First-principles data

We ran r2SCAN meta-GGA on the (022̄1) facet of nine-layer rhombohedral barium ruthenate and found that its specific surface energy is 1.01 J/m².
When the (111̄) facet of Ag₈Hg₃ReSe₁₆Sn₄ (P1) is calculated with r²SCAN+rVV10, the specific surface energy is 0.30 J/m².
When the (101̄1) facet of BLaPt₂ (P6₂22) is calculated with r2SCAN meta-GGA, the specific surface energy is 1.39 J/m².
When the (310) facet of Bi₃Sr₄ (I4̄3d) is calculated with r2SCAN meta-GGA, the specific surface energy is 0.52 J/m².
When the (310) facet of Au₂HoZn₉ (I4₁/amd) is calculated with r2SCAN meta-GGA, the specific surface energy is 1.16 J/m².
When the (110) facet of Ag₂CdS₃SiTe (Cm) is calculated with r2SCAN meta-GGA, the specific surface energy is 0.38 J/m².
When the (0001) surface of CaY2O (R-3m) is calculated with r2SCAN meta-GGA, the specific surface energy is 0.86 J/m².
We ran r2SCAN meta-GGA on the (111) surface of BeZn7In8P8S8 (P1) and found that its specific surface energy is 0.66 J/m².
We ran r2SCAN meta-GGA on the (103) surface of FeCo4Ga3 (P4/mmm) and found that its specific surface energy is 1.96 J/m².
We ran r2SCAN meta-GGA on the (0001) facet of BPt₃ (P6₃22) and found that its specific surface energy is 1.47 J/m².
When the (11-21) surface of MoAl2 (P6222) is calculated with r2SCAN meta-GGA, the specific surface energy is 1.60 J/m².
When the (101̄2) facet of Rh₂Y (P6₃/mmc) is calculated with r²SCAN+rVV10, the specific surface energy is 2.04 J/m².
We ran r²SCAN+U on the (120) facet of CaCo₈Nb₈O₄₈Sr₁₅ (Cm) (no spin) and found that its specific surface energy is 1.80 J/m².
When the (10-13) surface of Lu4AlN3 (P63/mmc) is calculated with r2SCAN meta-GGA (remark: perhaps lowered by a distortion), the specific surface energy is 1.74 J/m².
When the (011̄8) facet of SSb₃Sc₄ (R3̄m) is calculated with r²SCAN+rVV10, the specific surface energy is 0.71 J/m².
When the (100) facet of GaN₄Ti₃ (Pm3̄m) is calculated with r²SCAN+rVV10, the specific surface energy is 1.42 J/m².
We ran r²SCAN+rVV10 on the (023) facet of AlO₅Ti₂ (Cmcm) and found that its specific surface energy is 1.13 J/m².
We ran DFT (PBEsol) on the (011̄2) facet of LiNbO3-type zinc metastannate (R3c) (remark: may be polar) and found that its specific surface energy is 1.42 J/m².
When the (111̄) facet of Ni₇Ta₂ (C2/m) (no spin) is calculated with r2SCAN meta-GGA, the specific surface energy is 2.72 J/m².
When the (112̄3) facet of Ge₄Ni₆Sc (R3̄m) is calculated with r2SCAN meta-GGA, the specific surface energy is 1.35 J/m².
We ran RPBE on the (131) facet of Ge₂Pd₁₃ (P1̄) and found that its specific surface energy is 1.08 J/m².
We ran r2SCAN meta-GGA on the (023) facet of CGaZr₃ (Cmcm) and found that its specific surface energy is 2.00 J/m².
We ran r2SCAN meta-GGA on the (112̄1) facet of CaCu5-type Cu₅Sr (P6/mmm) and found that its specific surface energy is 1.09 J/m².
We ran r²SCAN+rVV10 on the (112) surface of BaBS3 (P1) and found that its specific surface energy is 0.35 J/m².
When the (110) facet of Al₂CW₃ (P4₁32) is calculated with r2SCAN meta-GGA, the specific surface energy is 2.17 J/m².
When the (112̄0) facet of Al₃Cu₄ (R3̄) is calculated with r2SCAN meta-GGA, the specific surface energy is 1.34 J/m².
We ran DFT (PBEsol) on the (10-12) surface of Mn5Si3-type Zr5Si3 (P63/mcm) and found that its specific surface energy is 2.00 J/m².
We ran r2SCAN meta-GGA on the (110) facet of CaF₄Mg (C2/c) and found that its specific surface energy is 0.72 J/m².
When the (100) facet of Al₄GdLa (F4̄3m) is calculated with r2SCAN meta-GGA, the specific surface energy is 1.31 J/m².
When the (210) facet of In₅Se₈ (F4̄3m) is calculated with r²SCAN+rVV10 (remark: perhaps lowered by a distortion), the specific surface energy is 0.30 J/m².
When the (105) facet of AcSi₂ (I4₁/amd) is calculated with r2SCAN meta-GGA, the specific surface energy is 0.73 J/m².
We ran r²SCAN+rVV10 on the (11-1) surface of PbSi23Se48 (C2) and found that its specific surface energy is 0.12 J/m².